Sn→Al substitution (Sn in place of Al) at the Σ3 (112)[1-10] symmetric tilt GB in CsCl-structure NiAl (solute coverage of one atom per 0.80 nm²) was studied in r2SCAN meta-GGA (remark: not checked against measurements), where its Rice-Wang change in work of separation per solute atom, solute at its most stable site on either fracture surface (negative if embrittling) equals -1.71 eV, its segregation-induced change in ideal work of fracture per unit area, solute at its most stable site on either fracture surface equals -0.34 J/m2 and its free-surface segregation energy ΔE_seg^FS in NiAl, relative to the solute on a substitutional bulk site, for the most stable site on either fracture surface (negative = segregation favored) equals -2.04 eV.